According to r²SCAN, barite-type BaBeF₄ has a mass per unit volume of 4.49 g/cm3, an energy above the lowest-energy combination of other phases of -98 meV per atom and a cohesive energy of 5.50 eV/atom.

At the r2SCAN+rVV10 level, Cs₃VTe₂S₂ [#42] shows a mass per unit volume of 3.91 g/cm3, an energy above the lowest-energy combination of other phases of 87 meV per atom and a cohesive energy of 3.48 eV/atom.